With DFT (LDA), we obtain for BaYSe2H [P4/mmm] a calculated band gap of 1.39 eV.

With TPSS, we obtain for CaAgS2 [P4/mmm] a formation enthalpy of -1.02 eV/atom.

With DFT (r2SCAN), we obtain for Ag₂TiTe₃ [Cmc2₁] (remark: doubtful: the gap is so narrow that the bands may be inverted) a conduction-band effective mass of 0.77 mₑ.

Calculations on Ru₇Pt [Fmm2] (+1% strain applied along the [010] axis) with DFT (PBEsol) yield an atomic volume of 13.6 Å3/atom.

With DFT (r2SCAN), we obtain for Ag₂Cr₂SnS₆ [C2] a total magnetic moment per atom of 0.55 μB/atom.

With optB88-vdW+SOC, we obtain for NpPt [Cmcm] (+3% (001) biaxial strain, out-of-plane dimension fixed) a calculated band gap of 0.00 eV.

With N12, we obtain for SrHfTeO6 [P312] an elastic stiffness constant C33 of 96.95 GPa, an elastic stiffness constant C44 of 37.77 GPa, a ν_H of 0.293, a longitudinal wave velocity of the polycrystalline aggregate of 5.009 km/s, a polycrystalline transverse sound velocity of 2.709 km/s and an elastic Debye temperature θ_D of 368.8 K.

With DFT (PBEsol), we obtain for V₂MoO₈ [Cmm2] (-0.75% strain applied along the [100] axis) a hole effective mass (harmonic mean over directions) of 1.967 mₑ, an E_strained − E_unstrained of 0.476 meV/atom and an applied uniaxial stress (σ > 0 for tension) of -1.562 GPa.

Calculations on Na₃Mn₂BiO₆ [C2/m] with DFT (r2SCAN) yield a total magnetic moment per atom of 0.00 μB/atom.

Calculations on ScCsSe₂O₈ [P3̄m1] with GAM (remark: doubtful) yield a hole effective mass (harmonic mean over directions) of 3.461 mₑ.

Calculations on Sr₃Mg₃In₂Ga [P6̄2m] with DFT (LDA) (remark: doubtful) yield a density of states within about 0.2 eV of the Fermi energy of 0.626 states/eV per atom.

With DFT (r2SCAN), we obtain for MnCo₃Ni₂ [Amm2] a density of states within about 0.2 eV of the Fermi energy of 0.699 states/eV per atom, a spin polarisation in the vicinity of the Fermi level of -59.94 % and a largest local magnetic moment (spin contribution) of 3.486 Bohr magnetons.

With DFT (LDA), we obtain for Bi2SbGaSe6 [R3m] (remark: doubtful: it includes the strain energy of another functional's geometry) a formation enthalpy of -0.30 eV/atom.

With PET-OMat-S (machine-learned potential), we obtain for Hf₃Ga₂ [P4/mbm] an atomic volume of 19.4 Å3/atom.

Calculations on In [I4/mmm] (+1% strain applied along the [001] axis) with HSE12 yield a calculated band gap of 0.00 eV. Experiment gives unstrained In (I4/mmm) a band gap of 0 eV (a metal, no gap).

Calculations on NpCuSbO [P4/nmm] (+5.4% shear, axes [110] and [001]) with MVS yield a density of states within about 0.2 eV of the Fermi energy of 0.238 states/eV per atom, a spin polarisation in the vicinity of the Fermi level of 39.78 % and a largest local magnetic moment (spin contribution) of 3.372 Bohr magnetons.

With DFT (r2SCAN), we obtain for CaVMnP2 [I-4m2] (remark: doubtful) a bulk modulus B of 59 GPa.

Calculations on YRu [Pm3̄m] (-2.25% strain applied along the [111] axis) with SevenNet-l3i5 (machine-learned potential) yield an E_strained − E_unstrained of 1.451 meV/atom and an applied uniaxial stress (σ > 0 for tension) of -1.041 GPa.

Calculations on TaAg₂ [Immm] with hybrid DFT (HSE06) yield a mean Fermi velocity ⟨v_F⟩ of 6.627 10⁵ m/s.

Calculations on Be₂Hg₂Se₃Te [Cm] with PET-OMat-S (machine-learned potential) (remark: without LO-TO splitting) yield a highest optical phonon frequency at Γ of 542 cm^-1.

Calculations on HfCoGe [Pnma] ((001) plane strained biaxially by -1.2%) with MACE-MPA-0 (machine-learned potential) yield an atomic volume of 15.2 Å3/atom.

Calculations on SiHBr₃ [P6₃] (pressurized to 4 GPa) with PET-OMAD-S+D3(BJ) (machine-learned potential) yield an atomic volume of 21.5 Å3/atom.

Calculations on LaFCl₂ [P6₃/mmc] ((0001) plane strained biaxially by +1.6%) with SevenNet-l3i5+D3(BJ) (machine-learned potential) yield an atomic volume of 24.6 Å3/atom.

Calculations on Al4CO4 [Cmc21] with DFT (PBEsol) yield a conduction-band effective mass of 0.38 mₑ.